Calculations on Sc at the Ta position (Sc_Ta) in WC-type NTa with RPBE (remark: not checked against measurements) yield a relaxation volume ΔV_rel of 1.3 Å³, a biaxial strain coefficient of the formation energy, (001) plane, tensile strain positive of -76 meV/% and a dE_f/dε (uniaxial stress ∥ [100], tensile ε > 0) of -27 meV/%.
With r²SCAN, we obtain for interstitial N next to interstitial O (N_i–O_i) in diamond cubic Si [Fd-3m] (global-minimum configuration found for each charge state) a relaxation volume of the defect with charge +1, electron chemical potential at the VBM of 13.3 Å³, a relaxation volume of the defect with charge +1, electron chemical potential at the CBM of 10.5 Å³, a (dE_f/dε_∥)_min over orientations, (001) biaxial strain, tension positive, q = +1, EF = E_VBM of -196 meV/%, a (dE_f/dε_∥)_max over orientations, (001) biaxial strain, tension positive, q = +1, EF = E_VBM of 87 meV/%, a strain sensitivity of the defect formation energy under [110] uniaxial tensile stress, signed minimum over orientations (q = +1, Fermi level at VBM) of -141 meV/% and a maximum strain derivative of the defect formation energy over orientations, uniaxial tension along [110], charge state +1, Fermi level at the VBM of 90 meV/%.